sodium copper indium fluoride (Na2CuInF8) [P-1] by r2SCAN -> ΔHf -2.45 eV/atom
chromium manganese phosphide (CrMnP2) [P2_1/m] by r2SCAN -> mean Bader charge on chromium atoms 1.03 e, mean Bader charge on manganese atoms 0.94 e, mean Bader charge on phosphorus atoms -0.99 e
SrCmAtO6 [P-31c] by HSE06 -> calculated energy gap 1.89 eV
yttrium copper zinc silicide (Y2Cu4ZnSi3) [P-4m2] by r2SCAN -> ε′(633 nm) -1.1, imaginary permittivity ε″ at 633 nm 13